Simulation summary

r2SCAN gives Y₂Cu₁₂Al₅ (#166) a wavelength of the dip in R(λ) of 440 nm and a reflectance at the local minimum of the reflection spectrum of 44 %.
r²SCAN+rVV10 gives Sc₄BiSbTe₂ (#10) a bulk modulus of 68 GPa.
r²SCAN+rVV10 gives C₁₄H₁₅NO₂ (#2) a C44 of 7.9 GPa, a C55 of 2.0 GPa, a C66 of 2.4 GPa, a C14 of 1.4 GPa, a C15 of 1.6 GPa and a C16 of -0.5 GPa.
r2SCAN predicts that ordered VW₁.₅Mo₀.₅ (#12) has a volume-normalised absorption cross-section of a small spherical particle in water over 400–700 nm of 11 μm²/μm³ and a volume-normalised absorption cross-section of a small spherical particle in water over 700–1350 nm of 4.1 μm²/μm³.
r2SCAN gives Eu-151 Mossbauer data on K₂EuNb₅O₁₅ (#55) a Eu isomer shift δ (vs. EuF₃) of -1.4 mm/s.
r2SCAN gives Sc3NiSi3 (C2/m) a ħω_p of 2.45 eV, a √⟨v_F²⟩ of 2.88 ×10⁵ m/s, a ρ·λ of 24.8 ×10⁻¹⁶ Ω m², a min. plasma freq. of 2.13 eV, a maximum plasma frequency of 2.93 eV and an electrical resistivity times electron mean free path (ρ·λ) for transport along the best axis of 18.3 ×10⁻¹⁶ Ω m².
HSE06 predicts that RbKMnS₃ (#2) has a theoretical minimum direct band gap of 1.24 eV.
r2SCAN predicts that La₃Rh₂Au₂Ge₄ (#71) has a DOS at EF with SOC of 0.54 per eV per atom.